First-principles data

We ran DFT-PBEsol on a (100)-oriented surface of YPtZnAl₂ (I4mm, tetragonal) (12.2 Å film) and found that its electron work function is 4.29 eV.
We ran BEEF-vdW on a neutral titanium vacancy defect (next to 4 Al and 8 Ti) in Ti₄CuAl (P4/mmm, tetragonal) (24-atom cell, from the pure elements) and found that its E_form is 2.33 eV.
We ran DFT-HSE06 on a neutral Ba vacancy in Ba2Pd6GeAs (R-3m) (30-atom cell, from the pure elements) (remark: doubtful: it includes the strain energy of another functional's geometry) and found that its E_form is 3.43 eV.
When ScZn₂Ga (P4/mmm, tetragonal) is calculated with GAM, the density of states within about 0.4 eV of the Fermi energy is 0.557 states/eV per atom.
When Rh₂NiGe (Fm3̄m, cubic) is calculated with MACE-MPA-0 (machine-learned potential), the bulk modulus B is 227 GPa.
We ran N12-SX on a (110)-oriented surface of Na₃LiWO₅ (P1̄, triclinic) (8.7 Å film) (remark: doubtful: it includes the strain energy of another functional's geometry) and found that its E_surf is 0.48 J/m^2.
When a (100)-oriented surface of Ca₈RhAg₂ (C2/m, monoclinic) (8.7 Å film) is calculated with PET-OMat-S (machine-learned potential), the E_surf is 0.50 J/m^2.
When neutral interstitial boron in PdCu₄ (C2/m, monoclinic) (30-atom cell, Pd-rich) is calculated with SevenNet-l3i5 (machine-learned potential), the E_form is 1.07 eV.
We ran DFT-HSE06 on an yttrium dopant on a calcium site in CaSc₂O₄ (Cmcm, orthorhombic) (1 in 6) and found that its calculated largest E_g near the Fermi energy is 4.171 eV and its calculated HOMO-LUMO gap is 0.000 eV.
When a neutral Pd vacancy (site 2 of 4) in Nb2Pd9Sb (P4/mmm) (24-atom cell, from the pure elements) is calculated with MS-PBEl (remark: doubtful: it includes the strain energy of another functional's geometry), the E_form is 2.43 eV.
We ran DFT-r2SCAN on an iron dopant on a tantalum site in a sheet of HfTaS₃Se (1 in 6) and found that its unit cell dimension a is 3.532 Å, its lattice parameter b is 6.153 Å, its thickness between the outermost atoms is 3.213 Å, its mean distance between the dopant and its 6 nearest neighbours is 2.433 Å and its relative variation of the area per atom is 0.292 %.
We ran DFT-r2SCAN on a (001)-oriented surface of orthorhombic MnCoGe (3.5 Å film) (remark: doubtful) and found that its E_surf is 1.84 J/m^2.
We ran DFT-HSE06 on a hafnium dopant on a tantalum site (site 2 of 4) in Ta₂NbCN₂ (Cm, monoclinic) (1 in 12) and found that its density of states within about 0.4 eV of the Fermi energy is 0.327 states/eV per atom.
When Cs₂Au₄AsP (Amm2, orthorhombic) is calculated with DFT-PBEsol, the ΔE_f is -0.34 eV per atom.
When a (112̄0)-oriented surface of Au₂SnSb (R3m, rhombohedral) (10.3 Å film) is calculated with HISS+SOC, the calculated band gap E_g is 0.00 eV.
We ran r2SCAN+D3(BJ) on Ca substituting for Y in Ba2YTaO6 (I4/m) (1 in 4) and found that its substitution energy E_sub is 4.19 eV.